Calculated properties

crystal  symmetry  method  remark  result
PtAu₂Bi₆  P3̄1m  r2SCAN+rVV10  -  DOS(EF) 0.45 per eV per atom
Ti2Zn2Sn  Cmmm  DFT-r2SCAN  -  formation energy per atom -0.26 eV atom⁻¹
AuIrSe₄  P2/m  DFT-r2SCAN  -  shear modulus of elasticity 38.0 GPa; elastic modulus (E) 92.4 GPa; lateral contraction ratio ν 0.21; mass density 8.82 g/cc; inverse volume compressibility 49.0 GPa; elastic anisotropy index Aᵁ 1.0
PrCo3Ga2  P6/mmm  DFT-r2SCAN  4f moments left out  logarithmic derivative of the magnetic moment with respect to volume 1.71; inverse volume compressibility 118 GPa
CuPtO₄  P2₁/c  r2SCAN+U  -  PDOS(EF) of copper 3d orbitals per eV per atom of Cu 0.19; PDOS(EF) of platinum 5d orbitals per eV per atom of Pt 0.25; PDOS(EF) of oxygen 2p orbitals per eV per atom of O 0.17
SrMgCr(PO₄)₂  P1̄  r2SCAN+U  -  electron effective mass 21.00 mₑ
C12H13F3N2O5  P1  r2SCAN+rVV10  -  average QTAIM atomic volume of C 8.5 Å3; average QTAIM atomic volume of H 4.5 Å3; average QTAIM atomic volume of O 16.0 Å3; average QTAIM atomic volume of N 12.6 Å3; average QTAIM atomic volume of F 14.9 Å3
AgSn3Se6  R3  r2SCAN+rVV10  -  volume-normalised absorption cross-section of a small spherical particle in water over 400–700 nm 12 μm²/μm³; volume-normalised absorption cross-section of a small spherical particle in water over 700–1350 nm 4.0 μm²/μm³